DFT results

compound, symmetry, system, theory, result
Y3O4Br, Cmcm, "O vacancy, site 4c at 0 0.57 0.25", r2SCAN with HSE06 band edges, emission linewidth at room temperature for hole capture by the +1 charge state 0.60 eV
Ba2InSn, P21/m, "(100) surface, ending in Sn over Ba", r2SCAN, "Sn surface-atom displacement along the outward normal, referenced to the slab center -0.41 Å"
Be2SrN2, I4/mcm, europium incorporated on the strontium sublattice, r2SCAN with HSE06 band edges, charge-state transition level (0/+) referenced to the VBM 1.45 eV; charge-state transition level (0/+) under the CBM 1.62 eV
HgGeSe, P2_1/m, "(001) slab, top layer GeSe, then GeSe", r2SCAN+rVV10, workfunction 4.3 eV
MgSiP2, Pna21, "(100) surface, ending in P over Mg, from the bulk band edges", r2SCAN, EA 3.6 eV
4H-silicon carbide, P6_3mc, pair made of gallium incorporated on the silicon sublattice and phosphorus incorporated on the silicon sublattice, r2SCAN, minimum energy found with respect to the nearest pair for charge 0 and defect–defect distance 4.36 Å 0.17 eV
Ga2CuAsSe2, I-4m2, "nitrogen incorporated on the selenium sublattice, at the chemical potential limit most favorable to the defect", r2SCAN with HSE06 band edges, "E_f(q = 0, EF = E_VBM) 2.74 eV; E_f(q = -1, EF = E_VBM) 2.79 eV"
CdAsP, I2_12_12_1, "(011) slab, top layer a half layer of Cd, then As", r2SCAN, lowest empty surface level below the bottom of the conduction band 0.34 eV; scalar surface stress ½ Tr f (positive if tensile) -0.6 N/m